We ran LAK on r²SCAN geometries on an O atom (bonded to 2 Ga and 1 Zn; 3.07 Å from the defect) at interstitial H (charge +1; as a hydroxyl; nearest metals Ga at 2.4 Å, Zn at 2.5 Å, Zn at 2.6 Å, In at 2.9 Å and Zn at 2.9 Å) in amorphous InGaZnO4 (cooled at 270 K/ps) (remark: such values missed their lab check; a learned potential made the glass; includes a lasting rearrangement of the glass) and found that its quadrupole coupling C_Q of ¹⁷O is 5.30 MHz.
When the gas-phase reaction InH2(OEt) → InH + EtOH is calculated with CCSD(T)//PBE0-D3(BJ) (remark: not checked against measurements), the activation enthalpy at 298 K (one step) is 177.0 kJ/mol.
We ran r²SCAN + Kubo-Greenwood on PBEsol geometries on randomly placed Ru atoms on Al sites in RuAl (Pm-3m) (11.8 per 100 lattice sites, or 24% of the Al sites, atoms at rest, averaged over directions) (remark: not checked against measurements; run without spin, though such a defect may be magnetic) and found that its residual resistivity is 143 μΩ cm and its residual resistivity per defect concentration is 12 μΩ cm per % of sites.
We ran r²SCAN on r²SCAN+rVV10 geometries on a C atom (in C5H15N2Si; bonded to 3 H and N; C-N 1.45 Å; one of 2 alike) of reacted SiMe2(NMe2)2 (split into C5H15N2Si (on Mo) and CH3 (on Mo)) on clean (110) surface of molybdenum (areal coverage of 0.89 per square nanometer) (remark: other products may be lower) and found that its Bader charge of C (ground state) is 0.34 e, its Bader charge of C (with the core hole, counting its charge) is -0.76 e, its adsorbate's gain of Bader electrons with the core hole (which overstates the charge transfer) is 0.51 and its range of the initial-state C 1s shifts over the like atoms (highest less lowest) is 0.30 eV.
When Cl on O's site next to N on O's site in monoclinic ZrO2 (P21/c) (charge +3, at a 3-fold site of O, C1 symmetry, local vibrational mode: the only one, mainly a stretch of O-N) is calculated with RPBE at r²SCAN's lattice (remark: its lab check passed, but had no case like this), the harmonic wavenumber is 992 cm-1.
We ran optB88-vdW//rev-vdW-DF2 on the reaction 9/2 Mo3Si(s) + Mo(PF3)6(g) → 17/4 Mo3P(s) + 7/4 MoP(s) + 9/2 SiF4(g) (remark: this method missed its lab check, putting depositions too far uphill) and found that its electronic reaction energy is -15.12 eV, its reaction free energy with each gas at 1 bar (200 °C) is -17.75 eV, its reaction free energy with each gas at 1 bar (300 °C) is -18.25 eV and its reaction free energy with each gas at 1 bar (400 °C) is -18.74 eV.
When SiCl2(CH3)2_ads on tungsten (110) is calculated with detailed balance with unit sticking on optB88-vdW//rev-vdW-DF2 (remark: the same calculation in rev-vdW-DF2 missed its lab check on binding energies), the log10 of the desorption rate constant in s⁻¹ (200 °C) is 9.0, the log10 of the desorption rate constant in s⁻¹ (300 °C) is 10.2 and the log10 of the desorption rate constant in s⁻¹ (400 °C) is 11.0.
We ran optB86b-vdW on multilayer MoSe2 with 5 layers in AbA-CaC-AbA-CaC-AbA registry (stacking listed bottom to top, anions in uppercase) (remark: not checked against measurements) and found that its valence band maximum relative to the vacuum above is -5.215 eV and its conduction band minimum relative to the vacuum above is -4.278 eV.
We ran r2SCAN on an O atom (bonded to 2 In and 2 Ga; to 2 In and 1 Ga without the defect; 3.29 Å from the defect) at interstitial H (charge -1; as a hydroxyl; nearest metals Ga at 2.4 Å, Zn at 2.6 Å, Zn at 2.8 Å, In at 2.9 Å and Ga at 3.0 Å) in amorphous In-Ga-Zn oxide (In:Ga:Zn = 4:2:3) (remark: not checked against measurements; a learned potential made the glass; metals trap two of the electrons, and in HSE06 such forms are almost never as stable as charge +1; without the cell's charged background, about 0.2 eV higher per unit of positive charge; with the core hole its sign may differ) and found that its initial-state O 1s binding-energy shift (relative to its element's mean in the defect-free film) is 0.24 eV and its initial-state O 1s binding-energy shift (relative to the same atom without the defect) is -0.05 eV.
We ran r2SCAN on the O atom (of those within 4 Å) whose 1s level changes most at an O vacancy (charge 0) in amorphous 2:3:1 indium-gallium-zinc oxide (remark: such values missed their lab check; a learned potential made the glass; some sites may ionize in a larger cell) and found that its size of the quadrupole coupling C_Q of ¹⁷O (mean over 7 sites) is 4.09 MHz, its size of the quadrupole coupling C_Q of ¹⁷O (lowest of 7 sites) is 2.96 MHz, its size of the quadrupole coupling C_Q of ¹⁷O (highest of 7 sites) is 5.63 MHz and its scatter (1σ) of the size of the quadrupole coupling C_Q of ¹⁷O (over 7 sites) is 0.93 MHz.
When the addition channel of the gas-phase CrO2Cl2 + CH3OH reaction leading to CrO(CH3O)(OH)Cl2 is calculated with r²SCAN-D4//ωB97X-D3(BJ) (remark: not checked against measurements), the reaction enthalpy at 298 K is 24.1 kJ/mol.
We ran PBE0-D3(BJ)//ωB97X-D3(BJ) on gaseous Ni(CH3O)(acac) (acac: acetylacetonate) (remark: the singlet is spin-contaminated, so the true gap may be twice this) and found that its energy of the singlet relative to the triplet is 33.0 kJ/mol.
When the reaction O-H* + MoO2Cl2 → O-MoO2Cl* + HCl at a full inhibitor layer of pyridine (bound by pyridine → pyridine*; 2.1 per nm²) on non-crystalline SiO2 with 4.1 surface OH groups per square nanometer (A = 1.45 nm², P = 10 Pa) is calculated with transition-state theory on r²SCAN+rVV10 (remark: not checked against measurements; one patch of a glass that a learned potential made; the slab has a lower form; with estimated vibrations), the Arrhenius activation energy of the reaction from the adsorbed state (400 °C) is 0.98 eV, the log10 of the prefactor of the reaction from the adsorbed state in s⁻¹ (400 °C) is 13.2, the log10 of the rate constant of the reaction from the adsorbed state in s⁻¹ (400 °C) is 5.9, the log10 of the reverse rate constant in s⁻¹ (400 °C) is 12.6 and the log10 of the reaction probability per collision (400 °C) is -4.0.
We ran LAK on r²SCAN geometries on an O atom (bonded to 1 In, 1 Ga and 1 Zn; 2.64 Å from the defect) at interstitial H (charge -1; as H on metal; nearest metals In at 1.7 Å, Ga at 1.9 Å, Zn at 2.9 Å, Ga at 3.0 Å and Ga at 3.2 Å) in amorphous In-Ga-Zn oxide (In:Ga:Zn = 3:1:2) (remark: such values missed their lab check; a learned potential made the glass; usually not the lowest form at this charge; the sign means little, as η is near 1) and found that its quadrupole coupling C_Q of ¹⁷O is -2.97 MHz.
We ran PBEsol on r²SCAN geometries on a-SiO2 with one OH per six Si and one extra Cu atom (charge +2, Fermi level at the gap centre, ⟨lowest-energy site⟩ averaged over the simulation cells) (remark: not checked against measurements; the glass is a bond-switching model) and found that its solution energy (against bulk Cu) is 4.49 eV and its solution energy (against a free Cu atom) is 0.41 eV.
We ran LAK + Boltzmann transport with a constant mean free path on IrSnY (Pnma) (structure optimized with r2SCAN, axes chosen so that c > a > b) (remark: not checked against measurements) and found that its transverse orbital magnetoresistance Δρ/ρ (averaged over three axes, with field times mean free path at 100 T nm) is 2.4 %, its transverse orbital magnetoresistance Δρ/ρ (averaged over three axes, with field times mean free path at 1000 T nm) is 49 %, its longitudinal orbital magnetoresistance Δρ/ρ (averaged over three axes, with field times mean free path at 100 T nm) is 1.0 % and its longitudinal orbital magnetoresistance Δρ/ρ (averaged over three axes, with field times mean free path at 1000 T nm) is 17 %.
We ran PBEsol on wurtzite-type Al0.67Sc0.33N with gallium substituted on 16.7% of the cation sites (fully relaxed, one Al24Sc16Ga8N48 SQS, uniform switching through the layered hexagonal (P6_3/mmc) structure) (remark: the same calculation in r2SCAN+rVV10 missed its lab check; real films switch at far lower fields) and found that its intrinsic coercive field from the path's steepest slope (forward) is 11.9 MV/cm and its intrinsic coercive field from the path's steepest slope (backward) is 12.1 MV/cm.
When the reaction Sc (adatom) + Al (top layer) → Sc (top layer) + Al (adatom) (incorporation of an adatom) on AlN(10-10) clean surface (in-plane supercell area 1.23 nm²) is calculated with r²SCAN+rVV10, the mean length of the Sc atom's bonds to the host (as an adatom) is 2.05 Å and the mean length of the Sc atom's bonds to the host (in the top layer) is 2.35 Å.
When CNH* → CN* + H* on the Si-terminated (10-11) surface of hexagonal MoSi2 is calculated with harmonic transition-state theory on RPBE//rev-vdW-DF2, the log10 of the forward rate constant in s⁻¹ (200 °C) is 2.4, the log10 of the forward rate constant in s⁻¹ (300 °C) is 4.3 and the log10 of the forward rate constant in s⁻¹ (400 °C) is 5.7.
When Al adatom on a freestanding 2H-MoTe2 monolayer is calculated with rev-vdW-DF2 (remark: a carrier spreads over the cell; not checked against measurements), the formation energy when neutral (from fcc Al) is 1.96 eV.
When the surface reaction Al(C2H5)3F_ads → Al(C2H5)2F_ads + C2H5_ads at the Al/Rh-terminated (110) surface of RhAl is calculated with harmonic transition-state theory on optB88-vdW//rev-vdW-DF2 (remark: the same calculation in rev-vdW-DF2 missed its lab check on barriers; a bond is so stretched that an adsorbate may be little more than its pieces), the log10 of the forward rate constant in s⁻¹ (200 °C) is 12.4, the log10 of the forward rate constant in s⁻¹ (300 °C) is 12.6 and the log10 of the forward rate constant in s⁻¹ (400 °C) is 12.7.
We ran rev-vdW-DF2 with spin-orbit coupling on a parallel bilayer of WSe2 in AbA BcB stacking (sites lettered from the bottom, anions in capitals, doped by two symmetric gates, carriers at 300 K, atoms held fixed, steps are vacuum above minus below, each extrapolated to the plane midway between the outermost atoms) (remark: the same calculation in r2SCAN+rVV10 missed its lab check) and found that its electrostatic potential step with 3×10¹³ electrons per cm² is -19.5 mV.
We ran r2SCAN on hexagonal B2Re (relaxed using the r2SCAN functional) and found that its mean Fermi velocity is 8.65 ×10⁵ m/s.
We ran PBEsol on Co (P6_3/mmc) ([10-10] compression with full transverse and shear relaxation) and found that its true compressive stress (at 9% compressive strain) is 23.3 GPa, its true compressive stress (at 9.2% compressive strain) is 22.9 GPa, its true compressive stress (at 9.5% compressive strain) is 22.2 GPa and its true compressive stress (at 10% compressive strain) is 14.5 GPa.
We ran r²SCAN+SOC + Boltzmann transport with a constant mean free path on TaBe12 (I4/mmm) (r2SCAN structure) (remark: the same calculation in r2SCAN missed its lab check) and found that its ordinary weak-field Hall coefficient at 295 K (negative if electron-like) (field along a) is 1.72 ×10⁻¹⁰ m³/C, its ordinary weak-field Hall coefficient at 295 K (negative if electron-like) (field along c) is 2.14 ×10⁻¹⁰ m³/C and its ordinary weak-field Hall coefficient at 295 K (negative if electron-like) (averaged over directions) is 1.86 ×10⁻¹⁰ m³/C.
We ran ωB97M(2)//PBE0-D3(BJ) on the gas-phase reaction Si2H6 + H2O → SiH3(OH) + SiH4 (remark: not checked against measurements; the barrier from the reactants' complex may be much higher) and found that its activation enthalpy at 298 K (one step, from separated reactants) is 168.2 kJ/mol.
We ran ωB97M-V//ωB97X-D3(BJ) on the V⁺ + H dissociation channel of isolated VH⁺ (remark: not checked against measurements) and found that its dissociation energy at 0 K is 2.18 eV.
When polar orthorhombic (Pca21) Hf0.5Zr0.5O2 with Nb on 12.5% of the cation sites and N on 6.25% of the anion sites (stress-free, one quasi-random Hf14Zr14Nb4O60N4 cell) is calculated with LDA (remark: not checked against measurements), the theoretical band gap (counting any defect levels) is 2.66 eV.
We ran transition-state theory on rev-vdW-DF2//r²SCAN+rVV10 (no better than guessing on published processes) on the initial uptake of tricarbonyl(trimethylenemethane)ruthenium after the inhibitor butanal (100 Pa; a full layer wherever it stays) on Mo(110) (clean) vs. a-SiO2 (4.1 OH nm⁻²) (under 10 Pa of precursor) (remark: this method missed its lab check on sticking probabilities; first steps on ideal surfaces, not a film's selectivity; one patch of a glass that a learned potential made; the reference surface relaxed to a lower form; the slab has a lower form; this approach missed its lab check on selectivity; uptake on Mo(110) may be too high) and found that its log10 of the uptake rate on Mo(110) over that on SiO2 (150 °C) is -33.1.
We ran r²SCAN+rVV10 on a freestanding (110)-oriented tetragonal HfO2 (P42/nmc) thin film with a thickness of 2 cation layers (indexed with a = 3.6 Å, b = 3.6 Å, c = 5.2 Å, coverage of 2 H2O per 26 Å² on each surface) (remark: not checked against measurements) and found that its energy relative to the bulk monoclinic (P21/c) phase and free H2O at 0 K is -68.1 meV per cation and its energy of the crystal that it was cut from relative to the bulk monoclinic (P21/c) phase is 127.8 meV per cation.
When wurtzite-type GaN with beryllium substituted on 12.5% and silicon on 12.5% of the cation sites (relaxed lattice parameters and positions (zero stress), one Ga36Be6Si6N48 SQS, no configurational averaging) is calculated with PBEsol (remark: not checked against measurements), the longitudinal sound speed along c at open circuit is 8.31 km/s.
We ran optB88-vdW//rev-vdW-DF2 on Ni(iPr-amd)2 adsorbed on Ni/Si-terminated NiSi(111) precovered with 2.6 Si per nm² (1.54 nm² cell, iPr-amd: N,N'-diisopropylacetamidinate) (remark: the same calculation in rev-vdW-DF2 missed its lab check on clean surfaces; the surface itself rearranges; the layer rearranges into a higher form than its reference, and a lower one may exist) and found that its adsorption energy (negative if bound) is -3.56 eV.